Simulation summary

SiClOC(CH$_{3}$)(CHC(CH$_{3}$)(O))(ads) → SiOC(CH$_{3}$)(CHC(CH$_{3}$)(O))(ads) + Cl(ads) on CoSi$_{2}$(111) (Si-terminated)
functional: rev-vdW-DF2
remark: this method missed its lab check
forward barrier E$_{a}$,fwd, referenced to the adsorbed reactant: 1.01 eV

reaction of [Zr(OH)$_{4}$(H$_{2}$O)$_{2}$] with C$_{3}$H$_{7}$NO$_{2}$ in water to give [Zr(C$_{3}$H$_{6}$NO$_{2}$)(OH)$_{3}$(H$_{2}$O)] and 2 H$_{2}$O, ligand, in any protonation state: L-alaninate
functional: ωB97M-V/SMD//B3LYP-D4 with 12 explicit outer waters plus a DLPNO-CCSD(T) correction found without them
remark: not checked against measurements, and ωB97M-V/SMD's mean absolute error on binding constants is 1.8 log units
logarithm of the equilibrium constant (log_10 K) at 25 °C: 2.8

the gas-phase reaction SnMe3(NMe2) → SnHMe3 + MeN=CH2
functional: PBE0-D3(BJ)
imaginary frequency of the transition state (absolute value): 842 cm-1
C-H distance of the breaking bond at the TS: 1.438 Å
Sn-N distance of the breaking bond at the TS: 2.497 Å
length of the incipient Sn-H bond at the first-order saddle point: 1.957 Å

Ru 4-mer on Si(111) with a complete CH$_{3}$ termination of one CH$_{3}$ on every top Si atom, lowest form found, unreacted with the surface
functional: rev-vdW-DF2
remark: the same calculation in r2SCAN+rVV10 missed its lab check
E$_{form}$ per atom (vs. bulk metal): 3.70 eV
E$_{bind}$ per atom, free-atom reference (positive = stable): 3.46 eV

gaseous 1-isopropylcyclopentadiene (iPrCpH), C atom (bonded to 3 H and C; one of 2 alike), isolated molecule
functional: r2SCAN ΔSCF on r2SCAN+rVV10 geometries
C 1s core ionization energy (vacuum-level reference, calibrated using one measured peak): 290.34 eV
E$_{B}$(C 1s) − E$_{B}$(C 1s of C bonded to 4 H in gas-phase CH$_{4}$): -0.50 eV
initial-state contribution to the C 1s core-level shift relative to C bonded to 4 H in gas-phase CH$_{4}$: 0.21 eV
C 1s BE shift due to final-state effects, referenced to C with 4 bonded H neighbors in CH$_{4}$ vapor: -0.71 eV

aqueous cleavage of the Si-O bond of Si(OH)2(O⁻)-OSiH3 (a cluster model of SiO2 in an alkali) by acid hydrolysis with H3O⁺, 3 further explicit waters, etchant at 1 mol/L, associative path
functional: ωB97M-V/C-PCM//B3LYP-D4
remark: this method missed its lab check; the change with temperature is unreliable
log10 of the per-bond transition state theory rate in s⁻¹ at 80 °C in 1 M etchant: 0.3
log10 of the per-bond transition state theory rate in s⁻¹ at 160 °C in 1 M etchant: 2.3

gas-phase reaction Ru(thd)3 → Ru(thd)2 + thd, thd: 2,2,6,6-tetramethyl-3,5-heptanedionato
functional: ωB97M-V//PBE0-D3(BJ)
remark: not checked against measurements
BDE_298: 347.4 kJ mol⁻¹
G(products) − G(reactants) at 298 K and 1 bar: 273 kJ mol⁻¹
G(products) − G(reactants) at 500 K and 1 bar: 221 kJ mol⁻¹
G(products) − G(reactants) at 700 K and 1 bar: 170 kJ mol⁻¹

amorphous InGaO_x (In/Ga = 1/1), In atom (bonded to 6 O at 2.10 to 2.55 Å), defect-free, quenched sample 1
functional: HSE06 on r2SCAN geometries
remark: such values missed their lab check, which had only other elements; a learned potential made the glass
indium-115 quadrupolar coupling C_Q: 251 MHz

aqueous ligand substitution [TeO(OH)$_{5}$]⁻ + H$_{4}$SiO$_{4}$ → [TeO(H$_{3}$SiO$_{4}$)(OH)$_{4}$]⁻ + H$_{2}$O, ligand, in any protonation state: silicate
functional: ωB97M-V/C-PCM//B3LYP-D4 with no outer waters
remark: not checked against measurements, and ωB97M-V/SMD's mean absolute error on binding constants is 8.1 log units
logarithm of the equilibrium constant (log_10 K) at 25 °C: 3.9

polar orthorhombic (Pca21) HfO2 with Dy on 12.5% of the cation sites and compensating vacancies on 3.12% of the O sites, stress-free, one quasi-random Hf28Dy4O62 cell, single domain, axis 1 the long one and 3 along the polarization as counted from fluorite
functional: r2SCAN meta-GGA
remark: not checked against measurements
33 component of the piezoelectric stress tensor e: -0.71 C/m²
31 component of the piezoelectric stress tensor e: -0.64 C/m²
32 component of the piezoelectric stress tensor e: -1.06 C/m²
15 component of the piezoelectric stress tensor e: 0.08 C/m²
24 component of the piezoelectric stress tensor e: 0.63 C/m²

gas-phase reaction SiI2(CH3)2 → C2H6 + SiI2
functional: r2SCAN+rVV10//PBE0-D3(BJ)
remark: not checked against measurements
reaction enthalpy Δ$_{r}$H at T = 298 K: 209.7 kJ mol⁻¹

Hf$_{0.5}$Zr$_{0.5}$O$_{2}$ (polar orthorhombic Pca2₁) doped with Er on 12.5% of the cation sublattice and charge-balanced by vacancies on 3.12% of O sites, stress-free, one quasi-random Hf14Zr14Er4O62 cell, single domain, axis 1 the long one and 3 along the polarization as counted from fluorite
functional: DFT-LDA
remark: not checked against measurements
C44: 69 GPa
C55: 68 GPa
C66: 97 GPa

zinc blende boron phosphide (F$\bar{4}$3m, no. 216), H-for-P substitution (H$_{P}$), neutral, H relaxed off the site, 1e20 defects/cm³
functional: HSE06 (partly with r2SCAN force constants) + T-matrix and Boltzmann transport
remark: the same calculation in r2SCAN missed its lab check; from a small supercell, whose images affect the defect strongly
phonon thermal conductivity at 200 K: 249 W/(m K)
phonon thermal conductivity at 400 K: 124 W/(m K)
phonon thermal conductivity at 600 K: 91.1 W/(m K)

step with initial state SiC* and final state C* + Si* on Ru (0001)
functional: harmonic transition-state theory on RPBE//rev-vdW-DF2
log10 k$_{fwd}$ (s⁻¹) at 200 °C: 8.5
log10 k$_{fwd}$ (s⁻¹) at 300 °C: 9.2
log10 k$_{fwd}$ (s⁻¹) at 400 °C: 9.7
log₁₀(k_−1/s⁻¹), reverse step, per site with θ = 1 for each reacting adsorbate, T = 300 °C: 7.4

single interstitial Ni atom in a-Si$_{3}$N$_{4}$, charge +2, Fermi level at mid-gap, mean over cells' lowest sites
functional: r2SCAN meta-GGA
remark: not checked against measurements; a learned potential made the glass; the guest binds to a flaw of the glass in some cells
E$_{sol}$ (ref. bulk Ni): 2.54 eV
formation energy with μ_Ni set to the energy of an isolated Ni atom: -2.05 eV

Sn_5 cluster on monolayer WSe$_{2}$, lowest form found, unreacted with the surface
functional: r2SCAN+rVV10
remark: this method missed its lab check
island binding energy per atom with respect to well-separated adatoms (> 0 if bound): 1.66 eV
reaction energy for cluster(N) → cluster(N−1) + isolated adatom, all adsorbed: 2.22 eV
E$_{bind}$ per atom, free-atom reference (positive = stable): 2.64 eV
energy to split into supported clusters of 3 and 2 atoms: 3.07 eV

reaction Ta(N(CH3)2)(NH)* + H* → Ta(NH)* + HN(CH3)2* on N-terminated ε-TaN(10-11)
functional: RPBE//rev-vdW-DF2
remark: this method puts whole depositions too far uphill
reaction energy for separately adsorbed reactants and products: 0.81 eV

germanium-I, O at a substitutional site (O$_{Ge}$), at the measured lattice, charge -2, Cs symmetry
functional: DFT (PBEsol)
mean O–Ge distance over 2 neighbors of the defect O atom in a 64-site cell with one k-point: 1.858 Å

a-SiBCN (8 at.% H, Si$_{28}$B$_{24}$N$_{54}$C$_{8}$H$_{10}$ supercell), reaction B-N + H2 → B-H + H-N of one molecule with one B-N bond, at one 1.4 Å bond picked as typical, with the attacked B bonded to 2 N and 1 C, and the leaving N to 1 H, 1 B and 1 Si at angles of 120° and 123° to the bond
functional: r2SCAN+rVV10
remark: barely checked against measurements; the glass is a bond-switching model; this glass's gap and easiest reactions may be those of defects; probably about 0.2 eV too low, to judge by coupled cluster on molecules; the attacked bond doesn't fully break
energy of the activated complex relative to the free gas and the bare glass: 1.93 eV
activation barrier ΔE‡ referenced to the molecule's most stable precursor state at the bond: 2.07 eV

baddeleyite-type hafnium oxide, C-Y pair (C$_{O}$–Y$_{Hf}$), charge 0, at a 3-fold site of O, C1 symmetry, atom: the defect's C, with 1 O, 2 Hf and 1 Y as neighbours
functional: r2SCAN meta-GGA
single-atom spring constant k$_{max}$ along the stiffest direction with all other atoms clamped: 27.9 eV/Å²
on-site force constant along the intermediate principal axis (all other atoms fixed): 14.3 eV/Å²
minimum principal value of the onsite force-constant tensor Φ$_{ii}$ (all other atoms clamped): 6.09 eV/Å²

a stack of WSe2, MoSe2 and WSe2 (bottom to top) in AbA BaB AbA stacking, sites lettered from the bottom, anions in capitals, strained to a common lattice
functional: DFT-LDA
remark: not checked against measurements; the LDA lacks long-range dispersion
binding energy per interface between layers: 13.62 meV/Å²

polar Pca2₁ phase of ZrO$_{2}$ with 3.12 cat.% C, stress-free, one quasi-random Zr31CO64 cell, single domain, axis 1 the long one and 3 along the polarization as counted from fluorite
functional: HSE06 hybrid DFT
remark: not checked against measurements
C44: 81 GPa
C55: 75 GPa
C66: 110 GPa

gaseous ZrCp2⁺, doublet, cation of: bis(cyclopentadienyl)zirconium
functional: ωB97X-D3(BJ)
Zr partial atomic charge (Hirshfeld): 0.66 e
charge on each cyclopentadienyl moiety by Hirshfeld partitioning: 0.17 e
spin population (Hirshfeld) of the zirconium atom: 0.80
Hirshfeld spin population on each cyclopentadienyl ligand: 0.10

wurtzite gallium nitride (P6$_{3}$mc, no. 186), N self-interstitial (N$_{i}$), charge -1, atom: N with 1 N at 1.45 Å and 2 Ga at 1.82 Å, bonded to the defect's own N
functional: HSE06 ΔSCF on r2SCAN geometries
remark: such values missed their lab check
N 1s binding energy shift with respect to the pristine bulk: -1.27 eV

gas-phase dissociative electron attachment e⁻ + BMe2(NMe2) → BMe2⁻ + NMe2
functional: CCSD(T)//ωB97X-D3(BJ)
remark: not checked against measurements
minimum energy thermochemically required for the reaction at 0 K: 5.17 eV

clean (110) surface of molybdenum, reaction InCp → C5H4In* + H* (by C-H scission; InCp = (cyclopentadienyl)indium), 1.12 nm² cell
functional: r2SCAN+rVV10
remark: this method missed its lab check on barriers; a higher saddle may lie on the way
energy of the transition state with respect to the separated reactants: -2.38 eV

gas-phase dissociative electron attachment e⁻ + Se(NH2)(NEtMe) → Se(NH2) + NEtMe⁻
functional: CCSD(T)//ωB97X-D3(BJ)
remark: not checked against measurements
minimum energy thermochemically required for the reaction at 0 K: 1.40 eV

gaseous AuMe(C2H4), name: (ethylene)(methyl)gold
functional: binary-encounter-Bethe (BEB) theory on Hartree-Fock orbitals with an ωB97M-V threshold
remark: not checked against measurements; Hartree-Fock's electronic state may differ from DFT's
total electron impact ionisation cross-section at 70 eV: 14.1 Å²
total electron impact ionisation cross-section at 100 eV: 13.8 Å²
total electron impact ionisation cross-section at 200 eV: 11.1 Å²
total electron impact ionisation cross-section at 500 eV: 6.65 Å²
total electron impact ionisation cross-section at 1000 eV: 4.06 Å²

oxygen-deficient m-Hf$_{0.75}$Zr$_{0.25}$O$_{2}$, S.G. P21/c, 3.12% of the oxygen sublattice vacant without charge compensation, stress-free, one quasi-random Hf24Zr8O62 cell
functional: HSE06 on r2SCAN+rVV10 geometries
remark: not checked against measurements
energy relative to the polar orthorhombic Pca2_1 phase: -57.2 meV per formula unit

barium (Ba) (Cmcm, no. 63), r2SCAN structure, axes a < c < b
functional: PBEsol + Boltzmann transport with a constant relaxation time
remark: the same calculation in r2SCAN missed its lab check on Hall coefficients for a constant mean free path; the structure isn't fully relaxed; the lattice has imaginary phonons at 295 K in one or more functionals
low-field Hall coefficient R$_{0}$ for H ∥ a at T = 295 K: 6.26 ×10⁻¹⁰ m³/C
ordinary Hall coefficient R$_{0}$ at 295 K in a weak field parallel to b (negative for electron-like carriers): 11.4 ×10⁻¹⁰ m³/C
ordinary Hall coefficient R$_{0}$ in the low-field limit (T = 295 K, H ∥ c, negative for electrons): 36.9 ×10⁻¹⁰ m³/C
orientationally averaged weak-field ordinary Hall coefficient at 295 K: 18.2 ×10⁻¹⁰ m³/C

a-Si$_{3}$N$_{4}$ with 4.3 NH$_{2}$/nm² and 4.3 NH/nm², MoO2Cl2 adsorbed on a full inhibitor layer of butyltrihydroxysilane (bound by Si(nBu)(OH)3 + NH2* → SiC4H11O3* + NH3; 3.4 per nm²), less one molecule per cell,, 1.16 nm² cell
functional: r2SCAN+rVV10
remark: not checked against measurements; one patch of a glass that a learned potential made; the reference layer relaxed to a lower form; the slab has a lower form
energy of molecular adsorption, with negative values meaning bound: -1.30 eV

amorphous oxide with a metal composition of In:Ga:Zn = 1:2:1, Ga atom (bonded to 4 O; to 5 O without the defect; 2.69 Å from the defect) at an O vacancy (charge +2; the missing O was bonded to 3 Ga; nearest metals Ga at 2.5 Å, Ga at 2.7 Å, Ga at 3.3 Å, Zn at 3.3 Å and Zn at 3.4 Å)
functional: r2SCAN meta-GGA
remark: not checked against measurements; a learned potential made the glass; includes a lasting rearrangement of the glass; without the cell's charged background, about 0.2 eV higher per unit of positive charge; with the core hole its sign may differ
ΔE$_{B}$(Ga 1s, initial state) with respect to the pristine-film Ga average: -0.30 eV
Ga 1s binding energy shift in the initial-state approximation, relative to the same atom without the defect: -0.01 eV